the reaction SiBrCl3* → SiBrCl2* + Cl* on Si-terminated Mo5Si3(110) by rev-vdW-DF2 (remark: not checked against measurements) → energy of reaction with all species adsorbed separately -1.65 eV
amorphous Al2O3 with 7.2 OH per nm², carrying the product of Mo(cht)(CO)3 → Mo(cht)(CO)2* + CO, reaction Mo(cht)(CO)2* + H2 → Mo(cht)(CO)(H2)* + CO, slab cell with a surface area of 1.11 nm² by r2SCAN+rVV10 (remark: not checked against measurements; one patch of a glass that a learned potential made; the slab has a lower form) → reaction energy to the adsorbed products, relative to the separated reactants 1.07 eV, overall reaction energy, separated reactants to separated products 1.32 eV, by-product desorption energy 0.25 eV
dissociation of adsorbed CH₂NH₂ into adsorbed CHNH₂ and H on the Co/Si-terminated CoSi₂(110) surface by RPBE//rev-vdW-DF2 (remark: not checked against measurements) → energy of reaction with all species adsorbed separately 0.37 eV
elementary step CH₂C(O)CHC(C)O* + * → CH₂C(O)CHCO* + C* on Ru(0001) by optB88-vdW//rev-vdW-DF2 (remark: not checked against measurements) → energy of reaction with all species adsorbed separately -0.43 eV
bond scission of adsorbed CH₃N(C)CH₂ that gives CH₃N(C)CH* and H* on cobalt (0001) by RPBE//rev-vdW-DF2 (remark: not checked against measurements) → energy of reaction with all species adsorbed separately 0.12 eV
borosilicate glass (Si₃₀B₈O₇₂ model, Si:B = 15:4), reaction Si-O + H2O → Si-OH + H-O of one molecule with one Si-O bond, single typical site: bond length 1.63 Å, Si under attack with 4 O neighbors, departing O with 2 Si neighbors and a bond angle of 124° by r2SCAN on r2SCAN+rVV10 geometries (remark: the same calculation in r2SCAN+rVV10 missed its lab check on reaction energies; the glass is a bond-switching model) → overall reaction energy from the free gas molecule and guest-free glass to the product (negative if downhill) 0.41 eV
bond scission of adsorbed SiCl₃OH that gives SiCl₃* and OH* on Si-terminated MoSi₂(112) with the tetragonal crystal structure by rev-vdW-DF2 (remark: not checked against measurements) → energy of reaction with all species adsorbed separately -1.02 eV
SiHF₃* dissociation to SiF₃* + H* on Si-terminated RhSi(011), a MnP-type structure indexed with b < a < c by optB88-vdW//rev-vdW-DF2 (remark: not checked against measurements) → energy of reaction with all species adsorbed separately -0.91 eV
reaction Ni(dmap)2* + H* → Ni(dmap)* + Hdmap* on Ni/Si-terminated NiSi(111), Hdmap: 1-dimethylamino-2-propanol, dmap: 1-dimethylamino-2-propoxide by RPBE//rev-vdW-DF2 (remark: this method puts whole depositions too far uphill) → energy of reaction with all species adsorbed separately -2.15 eV
the reaction Al(CH3CH(CH2)CH3)(acac)* → Al(CH3CH(CH2)CH3)* + acac* on Al/Ir-terminated IrAl(110), acac: acetylacetonate by r2SCAN+rVV10//rev-vdW-DF2 (remark: this method puts whole depositions too far uphill) → energy of reaction with all species adsorbed separately 0.95 eV
the reaction COH* → OH* + C* on Mo(321) by r2SCAN+rVV10//rev-vdW-DF2 (remark: not checked against measurements) → energy of reaction with all species adsorbed separately -1.92 eV
reaction cyclo[CH(SiH)CHCHCHCH]* → (Cp)* + SiH* on Si-terminated ZrSi2(021) (axes c < a < b) by optB88-vdW//rev-vdW-DF2 (remark: not checked against measurements) → energy of reaction with all species adsorbed separately -0.46 eV